At the DFT (r2SCAN) level, Ti₆MnRh₅ intermetallic (#65) shows an electrons per atom (filled shells, Ti 3d) of 2.8, a band centre from the Fermi level (filled shells, Ti 3d) of -2.79 eV, an electrons per atom (filled shells, Mn 3d) of 6.0, a band centre from the Fermi level (filled shells, Mn 3d) of -1.83 eV, an electrons per atom (filled shells, Rh 4d) of 8.3 and a band centre from the Fermi level (filled shells, Rh 4d) of -3.75 eV.
According to DFT (r2SCAN), FeRh₄Ga₃ intermetallic (#123) has an electrons per atom (filled shells, Ga 4p) of 2.1 and a band centre from the Fermi level (filled shells, Ga 4p) of -4.68 eV.
According to DFT (r2SCAN), Zr2IrGa2 (P4/mbm) has an electrons per atom (filled shells, Zr 4d) of 3.0, a band centre from the Fermi level (filled shells, Zr 4d) of -2.17 eV, an electrons per atom (filled shells, Ir 5d) of 8.0, a band centre from the Fermi level (filled shells, Ir 5d) of -2.67 eV, an electrons per atom (filled shells, Ga 4s) of 1.1 and a band centre from the Fermi level (filled shells, Ga 4s) of -7.17 eV.
According to DFT (r2SCAN), barium cobalt germanide (BaCo₂Ge₂) (#70) has an electrons per atom (filled shells, Ge 4p) of 3.3 and a band centre from the Fermi level (filled shells, Ge 4p) of -2.95 eV.
According to DFT (r2SCAN), Sc₂PO (#166) has an electrons per atom (filled shells, Sc 3d) of 1.8, a band centre from the Fermi level (filled shells, Sc 3d) of -3.56 eV, an electrons per atom (filled shells, P 3p) of 4.0, a band centre from the Fermi level (filled shells, P 3p) of -3.61 eV, an electrons per atom (filled shells, O 2p) of 5.0 and a band centre from the Fermi level (filled shells, O 2p) of -6.21 eV.
At the DFT (r2SCAN) level, hafnium copper indium nitride (Hf₄CuInN₂) (#187) shows an electrons per atom (filled shells, Hf 5d) of 2.8, a band centre from the Fermi level (filled shells, Hf 5d) of -2.79 eV, an electrons per atom (filled shells, Cu 3d) of 9.6, a band centre from the Fermi level (filled shells, Cu 3d) of -3.07 eV, an electrons per atom (filled shells, In 5s) of 1.1 and a band centre from the Fermi level (filled shells, In 5s) of -5.81 eV.
According to DFT (r2SCAN), francium lithium americium oxide (FrLiAm₂O₄) (#63) has an electrons per atom (filled shells, Am 6d) of 1.3, a band centre from the Fermi level (filled shells, Am 6d) of -4.27 eV, an electrons per atom (filled shells, Am 5f) of 6.3, a band centre from the Fermi level (filled shells, Am 5f) of -1.00 eV, an electrons per atom (filled shells, O 2p) of 4.9 and a band centre from the Fermi level (filled shells, O 2p) of -3.77 eV.
At the r2SCAN+rVV10 level, BaSrAuP (F-43m) shows an electrons per atom (filled shells, Ba 5p) of 6.0, a band centre from the valence band top (filled shells, Ba 5p) of -13.25 eV, an electrons per atom (filled shells, Au 5d) of 9.9, a band centre from the valence band top (filled shells, Au 5d) of -3.99 eV, an electrons per atom (filled shells, P 3p) of 4.8 and a band centre from the valence band top (filled shells, P 3p) of -1.19 eV.
At the r2SCAN+rVV10 level, C₈H₁₁N₃O₄Zn (#2) shows an electrons per atom (filled shells, N 2p) of 3.9, a band centre from the valence band top (filled shells, N 2p) of -4.62 eV, an electrons per atom (filled shells, H 1s) of 0.6 and a band centre from the valence band top (filled shells, H 1s) of -5.53 eV.
At the DFT (r2SCAN) level, Rb₂Hf₃OF₁₂ (#166) shows an electrons per atom (filled shells, F 2p) of 5.6 and a band centre from the valence band top (filled shells, F 2p) of -2.15 eV.
At the DFT (r2SCAN) level, PtCu₂Au₅ intermetallic (#55) shows an electrons per atom (filled shells, Pt 5d) of 9.2, a band centre from the Fermi level (filled shells, Pt 5d) of -2.65 eV, an electrons per atom (filled shells, Cu 3d) of 9.8, a band centre from the Fermi level (filled shells, Cu 3d) of -2.12 eV, an electrons per atom (filled shells, Au 5d) of 9.7 and a band centre from the Fermi level (filled shells, Au 5d) of -4.50 eV.
At the DFT (r2SCAN) level, Na₂PdPtIn₄ intermetallic (#38) shows an electrons per atom (filled shells, In 5p) of 2.1 and a band centre from the Fermi level (filled shells, In 5p) of -2.83 eV.
According to DFT (r2SCAN), MnFe₃ intermetallic (#194) has an electrons per atom (filled shells, Mn 3d) of 5.5, a band centre from the Fermi level (filled shells, Mn 3d) of -3.66 eV, an electrons per atom (filled shells, Fe 3d) of 6.8 and a band centre from the Fermi level (filled shells, Fe 3d) of -2.49 eV.
According to r2SCAN+rVV10, thallium uranium neptunium sulfide (Tl₃U₂NpS₆) (#12) has an electrons per atom (filled shells, Np 6d) of 2.0, an electrons per atom (filled shells, Np 5f) of 4.2, a band centre from the valence band top (filled shells, Np 5f) of -1.21 eV, an electrons per atom (filled shells, S 3p) of 4.5 and a band centre from the valence band top (filled shells, S 3p) of -4.00 eV.
According to r2SCAN+rVV10, CsAgBr2 (P4/nmm) has an electrons per atom (filled shells, Cs 5p) of 6.0, a band centre from the valence band top (filled shells, Cs 5p) of -7.70 eV, an electrons per atom (filled shells, Ag 4d) of 9.9, a band centre from the valence band top (filled shells, Ag 4d) of -2.57 eV, an electrons per atom (filled shells, Br 4p) of 5.6 and a band centre from the valence band top (filled shells, Br 4p) of -2.26 eV.
At the DFT (r2SCAN) level, La₂Mg₄RhIr intermetallic (#38) shows an electrons per atom (filled shells, Ir 5d) of 8.5 and a band centre from the Fermi level (filled shells, Ir 5d) of -2.32 eV.
At the r2SCAN+rVV10 level, C6H8N2O2S2 (P21/c) shows an electrons per atom (filled shells, N 2p) of 3.4, a band centre from the valence band top (filled shells, N 2p) of -4.49 eV, an electrons per atom (filled shells, S 3p) of 2.7 and a band centre from the valence band top (filled shells, S 3p) of -4.36 eV.
At the DFT (r2SCAN) level, barium palladium tin antimonide (Ba₂Pd₆SnSb) (#12) shows an electrons per atom (filled shells, Ba 5p) of 6.0, a band centre from the Fermi level (filled shells, Ba 5p) of -13.65 eV, an electrons per atom (filled shells, Pd 4d) of 9.5, a band centre from the Fermi level (filled shells, Pd 4d) of -2.75 eV, an electrons per atom (filled shells, Sn 5s) of 1.4 and a band centre from the Fermi level (filled shells, Sn 5s) of -8.04 eV.
At the DFT (r2SCAN) level, LaPd₂ intermetallic (#63) shows an electrons per atom (filled shells, La 5d) of 2.0, a band centre from the Fermi level (filled shells, La 5d) of -2.65 eV, an electrons per atom (filled shells, La 4f) of 0.2, a band centre from the Fermi level (filled shells, La 4f) of -2.50 eV, an electrons per atom (filled shells, Pd 4d) of 9.3 and a band centre from the Fermi level (filled shells, Pd 4d) of -3.09 eV.
According to r2SCAN+rVV10, Rb2LiRhBr6 (P-3m1) has an electrons per atom (filled shells, Rb 4p) of 6.0, a band centre from the valence band top (filled shells, Rb 4p) of -9.84 eV, an electrons per atom (filled shells, Rh 4d) of 7.8, a band centre from the valence band top (filled shells, Rh 4d) of -1.93 eV, an electrons per atom (filled shells, Br 4p) of 5.5 and a band centre from the valence band top (filled shells, Br 4p) of -2.06 eV.
According to DFT (r2SCAN), La₄RhPt₃ intermetallic (#25) has an electrons per atom (filled shells, Pt 5d) of 8.9 and a band centre from the Fermi level (filled shells, Pt 5d) of -3.43 eV.
At the r2SCAN+rVV10 level, Na₆I₅Br (#12) shows an electrons per atom (filled shells, I 5p) of 5.7, a band centre from the valence band top (filled shells, I 5p) of -0.98 eV, an electrons per atom (filled shells, Br 4p) of 5.7 and a band centre from the valence band top (filled shells, Br 4p) of -1.63 eV.
According to DFT (r2SCAN), CaY₃Ni₁₄ intermetallic (#160) has an electrons per atom (filled shells, Y 4d) of 2.3, a band centre from the Fermi level (filled shells, Y 4d) of -2.71 eV, an electrons per atom (filled shells, Ni 3d) of 8.9 and a band centre from the Fermi level (filled shells, Ni 3d) of -1.94 eV.
At the DFT (r2SCAN) level, Nb₂CuC MAX phase shows an electrons per atom (filled shells, Nb 4d) of 4.1, a band centre from the Fermi level (filled shells, Nb 4d) of -2.96 eV, an electrons per atom (filled shells, Cu 3d) of 9.6, a band centre from the Fermi level (filled shells, Cu 3d) of -3.05 eV, an electrons per atom (filled shells, C 2p) of 3.2 and a band centre from the Fermi level (filled shells, C 2p) of -4.56 eV.
According to DFT (r2SCAN), A15 Cr has an electrons per atom (filled shells, Cr 3d) of 5.2 and a band centre from the Fermi level (filled shells, Cr 3d) of -2.23 eV.
According to DFT (r2SCAN), La₆RhPt₅ intermetallic (#12) has an electrons per atom (filled shells, La 5d) of 2.0, a band centre from the Fermi level (filled shells, La 5d) of -2.76 eV, an electrons per atom (filled shells, La 4f) of 0.2, a band centre from the Fermi level (filled shells, La 4f) of -2.40 eV, an electrons per atom (filled shells, Rh 4d) of 8.4 and a band centre from the Fermi level (filled shells, Rh 4d) of -2.14 eV.
According to DFT (r2SCAN), Sr₂AgSn intermetallic (#225) has an electrons per atom (filled shells, Ag 4d) of 9.9, a band centre from the Fermi level (filled shells, Ag 4d) of -4.44 eV, an electrons per atom (filled shells, Sn 5s) of 1.7, a band centre from the Fermi level (filled shells, Sn 5s) of -6.73 eV, an electrons per atom (filled shells, Sn 5p) of 4.1 and a band centre from the Fermi level (filled shells, Sn 5p) of -1.07 eV.
At the DFT (r2SCAN) level, Y₄TiCo₅ intermetallic (#123) shows an electrons per atom (filled shells, Y 4d) of 2.3, a band centre from the Fermi level (filled shells, Y 4d) of -1.78 eV, an electrons per atom (filled shells, Ti 3d) of 2.9, a band centre from the Fermi level (filled shells, Ti 3d) of -1.80 eV, an electrons per atom (filled shells, Co 3d) of 7.8 and a band centre from the Fermi level (filled shells, Co 3d) of -1.74 eV.
According to r2SCAN+rVV10, bismuth scandium bromide (BiScBr₆) (#5) has an electrons per atom (filled shells, Bi 6s) of 2.0, a band centre from the valence band top (filled shells, Bi 6s) of -9.29 eV, an electrons per atom (filled shells, Bi 6p) of 2.0, an electrons per atom (filled shells, Sc 3d) of 1.5, an electrons per atom (filled shells, Br 4p) of 5.4 and a band centre from the valence band top (filled shells, Br 4p) of -1.62 eV.
According to DFT (r2SCAN), CaLa₂Au intermetallic (#63) has an electrons per atom (filled shells, La 5d) of 2.6, a band centre from the Fermi level (filled shells, La 5d) of -1.25 eV, an electrons per atom (filled shells, La 4f) of 0.1, a band centre from the Fermi level (filled shells, La 4f) of -1.54 eV, an electrons per atom (filled shells, Au 5d) of 9.5 and a band centre from the Fermi level (filled shells, Au 5d) of -5.04 eV.
According to DFT (r2SCAN), TaReSi (P-62m) has an electrons per atom (filled shells, Ta 5d) of 4.1, a band centre from the Fermi level (filled shells, Ta 5d) of -3.79 eV, an electrons per atom (filled shells, Re 5d) of 6.2, a band centre from the Fermi level (filled shells, Re 5d) of -3.70 eV, an electrons per atom (filled shells, Si 3p) of 2.9 and a band centre from the Fermi level (filled shells, Si 3p) of -5.23 eV.
At the DFT (r2SCAN) level, potassium lithium cadmium fluoride (K₃LiCd₂F₉) (#164) shows an electrons per atom (filled shells, K 3p) of 6.0, a band centre from the Fermi level (filled shells, K 3p) of -10.48 eV, an electrons per atom (filled shells, Cd 4d) of 9.8, a band centre from the Fermi level (filled shells, Cd 4d) of -5.56 eV, an electrons per atom (filled shells, F 2p) of 5.7 and a band centre from the Fermi level (filled shells, F 2p) of -1.79 eV.